Computed values

Crystal & System & Method & Remark & Result \\
\hline
an O vacancy in a stack of monoclinic HfO2(010) between TiN(001) electrodes with 7.5 more O per nm² & 10.0 Å from the electrode's outer plane at interface 1, in the monoclinic HfO2, at a site bonded to 3 Hf, 9.4×10¹³ per cm² & HSE & one site in one model; not checked against measurements & defect formation energy at the electrode Fermi level, referenced to O2 molecules 6.09 eV; scavenging energy to move this site's O into the electrode (negative if favourable), on an inner site of the electrode's N, which is pushed towards the interface or into it 5.51 eV; oxygen scavenging energy of this site, with the O filling an existing N vacancy of the electrode (negative = favorable) 1.34 eV; energy change on moving this site's O atom to the closer interface (negative if energetically favorable) 3.82 eV \\
O vacancy in an W(110)-electrode stack of amorphous SiO2 holding 1.8 more O per nm² & site in the amorphous SiO2 film with 2 Si bonds, 9.8 Å from the electrode's outermost plane at interface 2, 8.8×10¹³ cm⁻² & LAK & one site in one model; not checked against measurements & defect formation energy at the electrode Fermi level, referenced to O2 molecules 5.32 eV; oxygen scavenging energy of this site, with the O ending as an interstitial in the electrode interior (negative = favorable) 6.03 eV; energy change on moving this site's O atom to the closer interface (negative if energetically favorable) 1.27 eV \\
N on O's site in a stack of amorphous SiO2 between TaN(001) electrodes with 4.0 more O per nm² & 2.3 Å from the outermost electrode layer at interface 1, site with 1 Si + 1 Ta nearest neighbours, areal density 8.0×10¹³ cm⁻² & HSE & one site in one model; not checked against measurements & defect formation energy for electrons exchanged with the electrode Fermi level, with respect to N2 and O2 molecules 2.96 eV \\
Al on Hf's site in a stack of amorphous HfO2 and amorphous SiO2 between TiN(001) electrodes with 1.7 more O per nm² & 2.4 Å from the electrode's outer plane at interface 1 (with the amorphous HfO2), at a site bonded to 1 N + 6 O, 8.6×10¹³ per cm² & LAK & one site in one model; not checked against measurements & formation energy with E_F pinned to the electrode's Fermi level, against fcc Al and hcp Hf 1.37 eV \\
oxygen vacancy in a stack of a-Al2O3 between two TiN(001) electrodes & site in the amorphous Al2O3 film with 3 Al bonds, 8.7 Å from the electrode's outermost plane at interface 2, 8.6×10¹³ cm⁻² & HSE & one site in one model; not checked against measurements & defect formation energy at the electrode Fermi level, referenced to O2 molecules 6.39 eV; scavenging energy to move this site's O into the electrode (negative if favourable), on an inner site of the electrode's N, which is pushed towards the interface or into it 7.25 eV; oxygen scavenging energy of this site, with the O filling an existing N vacancy of the electrode (negative = favorable) 2.37 eV; energy change on moving this site's O atom to the closer interface (negative if energetically favorable) 2.14 eV \\
interstitial H in a stack of orthorhombic Hf0.5Zr0.5O2 between W(001) electrodes with 6.0 more O per nm² & 0.9 Å from the terminating plane of the electrode at interface 2, density per area 7.5×10¹³ cm⁻² & LAK & one site in one model; not checked against measurements & defect formation energy at the electrode Fermi level, referenced to H2 molecules -0.18 eV \\
H_i in a stack of amorphous HfO2 between W(110) electrodes at 6.2 excess O per square nanometre & 1.2 Å from the terminating plane of the electrode at interface 1, density per area 8.8×10¹³ cm⁻² & GGA-PBEsol & one site in one model; not checked against measurements & defect formation energy at the electrode Fermi level, referenced to H2 molecules -0.64 eV \\
V_N in a monoclinic-ZrO2(010) stack between TiN(001) electrodes & site in the electrode's interface layer (interface 1), CN(Ti) = 5, 9.2×10¹³ cm⁻² & GGA-PBEsol & one site in one model; not checked against measurements & defect formation energy at the electrode Fermi level, referenced to N2 molecules 2.60 eV \\
oxygen vacancy in a stack of a-Ta2O5 between two TiN(001) electrodes & site in the amorphous Ta2O5 film with 3 Ta bonds, 9.0 Å from the electrode's outermost plane at interface 1, 8.6×10¹³ cm⁻² & HSE & one site in one model; only metastable here; includes a wider rearrangement of the stack; not checked against measurements & defect formation energy at the electrode Fermi level, referenced to O2 molecules 5.08 eV; scavenging energy to move this site's O into the electrode (negative if favourable), on an inner site of the electrode's N, which is pushed towards the interface or into it 5.96 eV; oxygen scavenging energy of this site, with the O filling an existing N vacancy of the electrode (negative = favorable) 0.91 eV; energy change on moving this site's O atom to the closer interface (negative if energetically favorable) 1.79 eV \\
interstitial H in a stack of orthorhombic Hf0.5Zr0.5O2 between TiN(111) electrodes with 5.6 more O per nm² & 5.6 Å from the electrode's outer plane at interface 1, in the orthorhombic Hf0.5Zr0.5O2, 6.3×10¹³ per cm² & HSE & one site in one model; run without spin; only one void was searched; not checked against measurements & defect formation energy at the electrode Fermi level, referenced to H2 molecules -0.08 eV \\
an O vacancy in a stack of amorphous HfO2 between Ru(0001) electrodes & 2.2 Å from the electrode's outer plane at interface 1, at a site bonded to 3 Hf + 1 Ru, 10.5×10¹³ per cm² & LAK & one site in one model; includes a wider rearrangement of the stack; far spins add noise; not checked against measurements & defect formation energy at the electrode Fermi level, referenced to O2 molecules 3.82 eV; oxygen scavenging energy of this site, with the O ending as an interstitial in the electrode interior (negative = favorable) 4.91 eV; energy change on moving this site's O atom to the closer interface (negative if energetically favorable) 0.35 eV \\
interstitial O in a stack of amorphous Al2O3 between W(110) electrodes with 6.2 more O per nm² & 1.4 Å from the electrode's outer plane at interface 1, 8.8×10¹³ per cm² & r²SCAN & one site in one model; not checked against measurements & defect formation energy at the electrode Fermi level, referenced to O2 molecules -4.41 eV \\
C on O's site in a stack of amorphous HfO2 between Pt(111) electrodes & 1.2 Å from the outermost electrode layer at interface 1, site with 2 Hf + 1 Pt nearest neighbours, areal density 9.9×10¹³ cm⁻² & GGA-PBEsol & one site in one model; the defect moves or rebonds away from this site; includes another atom's leaving its site; includes a wider rearrangement of the stack; not checked against measurements & defect formation energy (DFE) at the electrode's E_F, w.r.t. C(graphite) and molecular O2 2.43 eV \\
Al_Si in the Ru(0001)/a-SiO2/Ru(0001) stack with 1.1 excess O per nm² & site in the amorphous SiO2 film with 4 O bonds, 8.4 Å from the electrode's outermost plane at interface 1, 10.5×10¹³ cm⁻² & HSE & one site in one model; a lone defect's would differ; includes a false magnetism of the electrode; far spins add noise; a hybrid's energy for a metal is a doubtful reference; not checked against measurements & formation energy at the electrode's Fermi level (against fcc Al and Si) 0.89 eV \\
F on O's site in a stack of amorphous Al2O3 between Ru(0001) electrodes & 2.4 Å from the outermost electrode layer at interface 1, site with 2 Al + 1 Ru nearest neighbours, areal density 10.5×10¹³ cm⁻² & r²SCAN & one site in one model; not checked against measurements & defect formation energy for electrons exchanged with the electrode Fermi level, with respect to F2 and O2 molecules 0.11 eV \\
interstitial Cl in a stack of amorphous Al2O3 between Mo(110) electrodes with 6.2 more O per nm² & 2.2 Å from the electrode's outer plane at interface 1, 8.9×10¹³ per cm² & r²SCAN & one site in one model; includes another atom's leaving its site; not checked against measurements & defect formation energy at the electrode Fermi level, referenced to Cl2 molecules -1.34 eV \\